Computed values

Calculations on an O atom (of a hydroxyl; neighbours Zn at 2.02 Å (which has 5 O), Zn at 2.08 Å (4 O), In at 2.39 Å (6 O); H at 0.979 Å; 0.98 Å from the defect) at interstitial H (charge +1; as a hydroxyl; nearest metals Zn at 2.4 Å, Zn at 2.5 Å, Zn at 2.5 Å, In at 2.7 Å and Ga at 2.9 Å) in amorphous InGaZnO4 (1 eV broadening, energy scale calibrated to ZnO's measured peak) with r2SCAN with half a core hole (remark: not checked against measurements; a learned potential made the glass) yield a maximum cross-section σ_max of the 1st of 2 O K-edge absorption peaks of 0.99 Mb and an O K-edge XANES peak height (absolute cross section, 2nd of 2 peaks) of 1.23 Mb.